Computed values

We ran PBEsol on the (100) surface of BaSbO2Cl in Cmcm (8.7 Å film) and found that its γ_surf is 0.7 J m⁻².

We ran HSE06 on the (010) facet of orthorhombic Ga2Al3P4As in #44 (7.8 Å film) and found that its γ_surf is 0.9 J m⁻².

When the (001) facet of cubic NpB12 in #225 (3.7 Å film) is calculated with PBEsol+SOC, the DOS near EF (about ±0.2 eV) is 0.678 states/eV per atom, the maximum local spin moment is 2.690 μ_B and the magnitude of the largest atomic orbital magnetic moment is 2.028 μ_B.

We ran HSE06 on the (100) facet of orthorhombic CdZn4S5 in #44 (7.7 Å film) and found that its γ_surf is 0.4 J m⁻².

We ran r2SCAN+rVV10 on Zr2Pt2S3Se5 in Pm and found that its average distance d_avg from S to the 3 nearest atoms is 2.472 Å.

When the (101) surface of LuAg4 in I4/m (10.5 Å film) is calculated with r2SCAN, the electron work function is 4.2 eV.

We ran SevenNet-l3i5 (machine-learned potential) on a S_{F} center in monoclinic Rb2OsF2Br4 in #12 (1 in 8) and found that its ΔE_sub is 2.5 eV.

We ran r2SCAN+D3(BJ) on triclinic K2In2I5Br in #1 and found that its formation energy is -1.3 eV atom⁻¹.

We ran PBEsol on the (101) facet of tetragonal Sc2ZrCo3 in #123 (11.8 Å film) and found that its calculated band gap is 0.0 eV.

We ran HSEsol on the (11-20) facet of hexagonal KCrO2 in #194 (4.6 Å film) (remark: not the ground state) and found that its calculated band gap is 1.9 eV.

When a neutral Sc interstitial in Sc4InN3 in P63/mmc (48-atom cell, from the pure elements) is calculated with r2SCAN+SOC (remark: doubtful: it includes the strain energy of another functional's geometry), the formation energy is 2.9 eV.

When the (10-10) facet of trigonal Y3ZnGa2 in #164 (12.9 Å film) is calculated with HSE06, the electron work function is 3.3 eV.